compound & space group & theory & cell volume per atom [Å3/atom] \\
\hline
Mg$_{2}$STe & P3m1, #156 & SevenNet-l3i5+D3(BJ) (machine-learned potential) & 27.2 \\
Cl$_{6}$Cs$_{2}$GaLi & P$\bar{3}$m1, #164 & PET-OMat-S (machine-learned potential) & 29.4 \\
Hg$_{3}$MgS$_{2}$Te$_{2}$ & R3m, #160 & MACE-MPA-0 (machine-learned potential) & 31.5 \\
LaTaAsO & P4/nmm & MACE-MPA-0 (machine-learned potential) & 19.1 \\